formula; case; theory; remark; C_Q (e²qQ/h) of ¹⁷O [MHz]; EFG asymmetry parameter η
amorphous InGaZnO4 (cooled at 270 K/ps); O atom (bonded to 1 In and 2 Ga at 1.84 to 2.06 Å), defect-free, quenched sample 2; r2SCAN meta-GGA; "such values missed their lab check; a learned potential made the glass"; 5.60; 0.39